Calculated properties

Compound  Case  Method  Remark  Result
amorphous Ga-Zn-O with Ga:Zn = 5:1  O atom (bonded to 3 Ga; 3.82 Å from the defect) at interstitial H (charge -1; as H on metal; nearest metals Ga at 1.7 Å, Ga at 1.8 Å, Ga at 2.8 Å, Ga at 3.0 Å and Ga at 3.6 Å)  LAK on r²SCAN geometries  such values missed their lab check; a learned potential made the glass; usually not the lowest form at this charge; includes a lasting rearrangement of the glass  ¹⁷O quadrupolar coupling constant C_Q 4.63 MHz
amorphous In-Ga-O with In:Ga = 1:2  O atom (bonded to 2 In and 1 Ga; 3.83 Å from the defect) at an O vacancy holding one H (charge -1; as H on metal; the missing O was bonded to 2 In and 1 Ga; nearest metals In at 1.9 Å, In at 1.9 Å, Ga at 1.9 Å, In at 3.3 Å and Ga at 3.5 Å)  HSE06 on r²SCAN geometries  such values missed their lab check; a learned potential made the glass; metals trap two of the electrons, and in HSE06 such forms are almost never as stable as charge +1  ¹⁷O quadrupolar coupling constant C_Q 3.84 MHz
a-InGaZnO (In:Ga:Zn = 1:4:1)  O atom (bonded to 1 Ga and 2 Zn; 3.75 Å from the defect) at an O vacancy (charge +2; the missing O was bonded to 2 Ga and 1 Zn; nearest metals Zn at 2.0 Å, Ga at 2.4 Å, Ga at 3.0 Å, Zn at 3.5 Å and In at 3.6 Å)  LAK on r²SCAN geometries  such values missed their lab check; a learned potential made the glass  ¹⁷O quadrupolar coupling constant C_Q 4.32 MHz
a-InGaZnO (In:Ga:Zn = 3:1:1)  O atom (bonded to 2 In and 2 Zn at 1.93 to 2.16 Å), defect-free, melt-quenched sample 8  HSE06 on r²SCAN geometries  such values missed their lab check; a learned potential made the glass  ¹⁷O quadrupolar coupling constant C_Q 2.36 MHz
amorphous In-Ga-O with In:Ga = 2:1  O atom (bonded to 2 In and 1 Ga; 2.84 Å from the defect) at interstitial H (charge +1; as a hydroxyl; nearest metals In at 2.3 Å, Ga at 2.4 Å, Ga at 2.7 Å, In at 3.0 Å and In at 3.2 Å)  HSE06 on r²SCAN geometries  such values missed their lab check; a learned potential made the glass  ¹⁷O quadrupolar coupling constant C_Q 5.97 MHz
a-InGaZnO (In:Ga:Zn = 1:1:2)  O atom (bonded to 2 Ga and 1 Zn; 3.97 Å from the defect) at interstitial H (charge -1; as H on metal; nearest metals Zn at 1.6 Å, Ga at 1.7 Å, Ga at 3.5 Å, In at 3.5 Å and In at 3.6 Å)  r²SCAN  such values missed their lab check; a learned potential made the glass; usually not the lowest form at this charge  ¹⁷O quadrupolar coupling constant C_Q 4.83 MHz; EFG tensor asymmetry 0.43
a-InGaZnO (In:Ga:Zn = 2:3:1)  O atom (bonded to 1 In and 2 Ga at 1.80 to 2.10 Å), defect-free, melt-quenched sample 6  r²SCAN  such values missed their lab check; a learned potential made the glass  ¹⁷O quadrupolar coupling constant C_Q 4.70 MHz; EFG tensor asymmetry 0.45
amorphous In-Zn-O with In:Zn = 1:2  O atom (bonded to 2 In and 1 Zn; 3.60 Å from the defect) at interstitial H (charge -1; as a hydroxyl; nearest metals Zn at 2.5 Å, In at 2.8 Å, Zn at 2.9 Å, Zn at 3.1 Å and In at 3.1 Å)  LAK on r²SCAN geometries  such values missed their lab check; a learned potential made the glass; it may ionize in a larger cell; metals trap two of the electrons, and in HSE06 such forms are almost never as stable as charge +1  ¹⁷O quadrupolar coupling constant C_Q 4.42 MHz
amorphous In-Ga-O with In:Ga = 1:1  O atom (bonded to 1 In and 2 Ga; 2.69 Å from the defect) at an O vacancy holding two H (charge 0; as two H on metals; the missing O was bonded to 2 In and 2 Ga; nearest metals Ga at 2.2 Å, Ga at 2.2 Å, In at 2.3 Å, In at 2.8 Å and In at 3.4 Å)  LAK on r²SCAN geometries  such values missed their lab check; a learned potential made the glass  ¹⁷O quadrupolar coupling constant C_Q 5.57 MHz
amorphous In-Zn-O with In:Zn = 2:1  O atom (bonded to 3 In and 1 Zn; 3.96 Å from the defect) at two interstitial H from a split H2 (charge 0; as one H on metal and a hydroxyl; the metals nearest to either H are Zn at 1.6 Å, Zn at 2.4 Å, In at 2.5 Å, Zn at 2.6 Å and In at 2.7 Å)  LAK on r²SCAN geometries  such values missed their lab check; a learned potential made the glass  ¹⁷O quadrupolar coupling constant C_Q -2.05 MHz
underdense amorphous InGaZnO4 of density 5.24 g/cm³  O atom (bonded to 2 In, 1 Ga and 1 Zn; 2.89 Å from the defect) at an O vacancy with one H 2.8 Å away (charge -1; as H on metal; the missing O was bonded to 2 Ga and 2 Zn; the metals nearest to the vacant site are Ga at 1.5 Å, Ga at 1.6 Å, Zn at 2.5 Å, Zn at 2.8 Å and Ga at 3.6 Å)  r²SCAN  such values missed their lab check; a learned potential made the glass; metals trap two of the electrons, and in HSE06 such forms are almost never as stable as charge +1  ¹⁷O quadrupolar coupling constant C_Q -2.04 MHz; EFG tensor asymmetry 0.66
amorphous Ga-Zn-O with Ga:Zn = 2:1  O atom (bonded to 2 Ga and 1 Zn; 3.03 Å from the defect) at an O vacancy (charge 0; the missing O was bonded to 2 Ga and 2 Zn; nearest metals Zn at 1.6 Å, Zn at 1.6 Å, Ga at 1.9 Å, Ga at 2.5 Å and Ga at 3.5 Å)  LAK on r²SCAN geometries  such values missed their lab check; a learned potential made the glass  ¹⁷O quadrupolar coupling constant C_Q 4.79 MHz
amorphous In-Ga-O with In:Ga = 1:5  O atom (neighbours Ga at 1.78 Å (which has 5 O), Ga at 1.78 Å (4 O); 3.88 Å from the defect) at an O vacancy (charge 0; the missing O was bonded to 2 In and 2 Ga; nearest metals Ga at 1.0 Å, Ga at 2.2 Å, In at 2.2 Å, In at 2.8 Å and Ga at 3.2 Å)  r²SCAN  such values missed their lab check; a learned potential made the glass  ¹⁷O quadrupolar coupling constant C_Q -5.48 MHz; EFG tensor asymmetry 0.74
a-InGaZnO (In:Ga:Zn = 5:1:6)  O atom (bonded to 2 In and 1 Ga; 2.84 Å from the defect) at an O vacancy holding one H (charge +1; as H on metal; the missing O was bonded to 2 In and 2 Zn; nearest metals Zn at 2.0 Å, In at 2.1 Å, In at 2.1 Å, Ga at 3.7 Å and Ga at 3.7 Å)  HSE06 on r²SCAN geometries  such values missed their lab check; a learned potential made the glass; includes a lasting rearrangement of the glass  ¹⁷O quadrupolar coupling constant C_Q 4.70 MHz
a-InGaZnO (In:Ga:Zn = 10:1:1)  O atom (bonded to 3 In; 3.19 Å from the defect) at an O vacancy (charge 0; the missing O was bonded to 3 In and 1 Ga; nearest metals Ga at 1.7 Å, In at 1.9 Å, In at 2.4 Å, In at 2.9 Å and In at 3.5 Å)  LAK on r²SCAN geometries  such values missed their lab check; a learned potential made the glass  ¹⁷O quadrupolar coupling constant C_Q 5.51 MHz
amorphous In-Zn oxide (In:Zn = 1:5)  O atom (bonded to 1 In and 3 Zn; 3.16 Å from the defect) at an O vacancy (charge 0; the missing O was bonded to 1 In and 3 Zn; nearest metals Zn at 1.7 Å, Zn at 1.9 Å, Zn at 2.0 Å, In at 2.6 Å and Zn at 3.1 Å)  HSE06 on r²SCAN geometries  such values missed their lab check; a learned potential made the glass; it may ionize in a larger cell  ¹⁷O quadrupolar coupling constant C_Q 2.43 MHz
Ga2O3 with an amorphous structure  O atom (bonded to 2 Ga; 3.32 Å from the defect) at an O vacancy holding one H (charge +1; as H on metal; the missing O was bonded to 3 Ga; nearest metals Ga at 1.7 Å, Ga at 1.9 Å, Ga at 2.3 Å, Ga at 3.0 Å and Ga at 3.7 Å)  HSE06 on r²SCAN geometries  such values missed their lab check; a learned potential made the glass  ¹⁷O quadrupolar coupling constant C_Q 4.57 MHz
amorphous In-Zn-O with In:Zn = 5:1  O atom (bonded to 3 In; 3.46 Å from the defect) at an O vacancy (charge +2; the missing O was bonded to 3 In; nearest metals In at 2.3 Å, In at 2.5 Å, In at 3.2 Å, In at 3.6 Å and In at 3.7 Å)  HSE06 on r²SCAN geometries  such values missed their lab check; a learned potential made the glass; includes a lasting rearrangement of the glass  ¹⁷O quadrupolar coupling constant C_Q -4.33 MHz
amorphous In-Ga-Zn oxide (In:Ga:Zn = 1:3:6)  O atom (bonded to 1 In, 1 Ga and 1 Zn; 3.14 Å from the defect) at an O vacancy holding one H (charge +1; as H on metal; the missing O was bonded to 1 In, 1 Ga and 2 Zn; nearest metals Zn at 1.9 Å, Zn at 2.0 Å, Ga at 2.4 Å, In at 2.4 Å and Zn at 2.9 Å)  r²SCAN  such values missed their lab check; a learned potential made the glass  ¹⁷O quadrupolar coupling constant C_Q 3.39 MHz; EFG tensor asymmetry 0.09
a-InGaZnO (In:Ga:Zn = 1:3:2)  O atom (bonded to 1 In, 1 Ga and 1 Zn; 3.42 Å from the defect) at an O vacancy holding one H (charge -1; as H on metal; the missing O was bonded to 2 Ga and 1 Zn; nearest metals Ga at 1.5 Å, Ga at 1.7 Å, Zn at 2.3 Å, Ga at 3.2 Å and Ga at 3.3 Å)  LAK on r²SCAN geometries  such values missed their lab check; a learned potential made the glass; metals trap two of the electrons, and in HSE06 such forms are almost never as stable as charge +1; the sign means little, as η is near 1  ¹⁷O quadrupolar coupling constant C_Q 4.40 MHz
a-InGaZnO (In:Ga:Zn = 2:1:3)  O atom (bonded to 2 In, 1 Ga and 1 Zn; 2.81 Å from the defect) at an O vacancy with one H 3.6 Å away (charge -1; as H on metal; the missing O was bonded to 1 In, 2 Ga and 1 Zn; the metals nearest to the vacant site are Ga at 1.3 Å, In at 1.7 Å, Zn at 2.7 Å, Ga at 3.1 Å and Zn at 3.3 Å)  r²SCAN  such values missed their lab check; a learned potential made the glass; metals trap two of the electrons, and in HSE06 such forms are almost never as stable as charge +1  ¹⁷O quadrupolar coupling constant C_Q 2.56 MHz; EFG tensor asymmetry 0.66
a-InGaZnO (In:Ga:Zn = 1:1:4)  O atom (bonded to 1 In, 1 Ga and 2 Zn; 3.24 Å from the defect) at an O vacancy holding one H (charge +1; as H on metal; the missing O was bonded to 1 Ga and 2 Zn; nearest metals Ga at 1.8 Å, Zn at 2.1 Å, Zn at 2.8 Å, Zn at 3.2 Å and Zn at 3.3 Å)  LAK on r²SCAN geometries  such values missed their lab check; a learned potential made the glass  ¹⁷O quadrupolar coupling constant C_Q 1.72 MHz
a-InGaZnO (In:Ga:Zn = 3:2:1)  O atom (bonded to 3 In and 1 Zn; 3.98 Å from the defect) at interstitial H (charge -1; as H on metal; nearest metals In at 1.9 Å, In at 2.2 Å, In at 2.7 Å, In at 2.8 Å and Ga at 2.9 Å)  LAK on r²SCAN geometries  such values missed their lab check; a learned potential made the glass; usually not the lowest form at this charge  ¹⁷O quadrupolar coupling constant C_Q 1.89 MHz
amorphous In-Zn-O with In:Zn = 1:1  O atom (bonded to 4 In; 2.93 Å from the defect) at interstitial H (charge -1; as H on metal; nearest metals In at 1.8 Å, In at 2.7 Å, Zn at 2.9 Å, In at 2.9 Å and Zn at 3.5 Å)  r²SCAN  such values missed their lab check; a learned potential made the glass; the structure isn't a minimum in HSE06; usually not the lowest form at this charge  ¹⁷O quadrupolar coupling constant C_Q 1.77 MHz; EFG tensor asymmetry 0.38
amorphous In2O3  O atom (bonded to 4 In; 3.86 Å from the defect) at interstitial H (charge -1; as a hydroxyl; nearest metals In at 2.6 Å, In at 2.7 Å, In at 2.7 Å, In at 2.9 Å and In at 2.9 Å)  LAK on r²SCAN geometries  such values missed their lab check; a learned potential made the glass; metals trap two of the electrons, and in HSE06 such forms are almost never as stable as charge +1; includes a lasting rearrangement of the glass  ¹⁷O quadrupolar coupling constant C_Q 1.29 MHz
amorphous Ga-Zn-O with Ga:Zn = 1:2  O atom (bonded to 1 Ga and 2 Zn; 3.17 Å from the defect) at an O vacancy holding two H (charge +2; as one H on metal and a hydroxyl; the missing O was bonded to 1 Ga and 3 Zn; nearest metals Ga at 1.7 Å, Zn at 2.3 Å, Zn at 2.8 Å, Zn at 3.0 Å and Zn at 3.4 Å)  r²SCAN  such values missed their lab check; a learned potential made the glass  ¹⁷O quadrupolar coupling constant C_Q 4.35 MHz; EFG tensor asymmetry 0.29
amorphous Ga-Zn-O with Ga:Zn = 1:1  O atom (bonded to 2 Ga and 1 Zn; 3.22 Å from the defect) at an O vacancy (charge 0; the missing O was bonded to 2 Ga and 2 Zn; nearest metals Ga at 1.2 Å, Ga at 1.6 Å, Zn at 2.4 Å, Zn at 2.4 Å and Zn at 3.4 Å)  HSE06 on r²SCAN geometries  such values missed their lab check; a learned potential made the glass  ¹⁷O quadrupolar coupling constant C_Q 5.73 MHz
amorphous In-Ga-Zn oxide (In:Ga:Zn = 2:1:2)  O atom (bonded to 1 In, 1 Ga and 1 Zn at 1.84 to 2.17 Å), defect-free, quenched sample 6  HSE06 on r²SCAN geometries  such values missed their lab check; a learned potential made the glass  ¹⁷O quadrupolar coupling constant C_Q 4.88 MHz
a-InGaZnO (In:Ga:Zn = 1:2:1)  O atom (bonded to 1 In, 1 Ga and 1 Zn; 2.86 Å from the defect) at interstitial H (charge -1; as H on metal; nearest metals Ga at 1.7 Å, In at 2.1 Å, Zn at 3.5 Å, Ga at 3.6 Å and Ga at 3.8 Å)  r²SCAN  such values missed their lab check; a learned potential made the glass; usually not the lowest form at this charge; includes a lasting rearrangement of the glass  ¹⁷O quadrupolar coupling constant C_Q 5.40 MHz; EFG tensor asymmetry 0.40
amorphous Ga-Zn oxide (Ga:Zn = 1:5)  O atom (bonded to 4 Zn; 3.87 Å from the defect) at interstitial H (charge -1; as a hydroxyl; nearest metals Zn at 2.4 Å, Zn at 2.5 Å, Zn at 2.5 Å, Zn at 2.8 Å and Zn at 3.1 Å)  LAK on r²SCAN geometries  such values missed their lab check; a learned potential made the glass; it may ionize in a larger cell; metals trap two of the electrons, and in HSE06 such forms are almost never as stable as charge +1  ¹⁷O quadrupolar coupling constant C_Q -1.66 MHz
a-InGaZnO (In:Ga:Zn = 5:1:3)  O atom (bonded to 2 Ga and 1 Zn; 3.56 Å from the defect) at an O vacancy (charge 0; the missing O was bonded to 2 In, 1 Ga and 1 Zn; nearest metals In at 1.7 Å, In at 1.9 Å, Zn at 2.6 Å, Ga at 3.2 Å and Ga at 3.3 Å)  r²SCAN  such values missed their lab check; a learned potential made the glass  ¹⁷O quadrupolar coupling constant C_Q -4.47 MHz; EFG tensor asymmetry 0.70